Simulation summary

initially clean m-HfO$_2$(001) after O → 2 Cl exchange at 2.8 O/nm² (rearranged structure), 1.05 nm² slab cell by r2SCAN+rVV10 (remark: a rebuilt layer, which a real surface needn't reach) => shift of the vacuum level from the unmodified surface (against the potential deep in the slab) 0.10 eV